{"compound": "Cu4ClI3", "space_group": "Cm, No. 8", "system": "+3.6% [001]/[010] shear strain", "method": "GFN1-xTB (tight binding)", "calculated lowest direct bandgap [eV]": 2.208}
{"compound": "CrCoSeTe", "system": "2D slab", "method": "DFT-PBE", "remark": "doubtful", "E_form [eV/atom]": -0.22}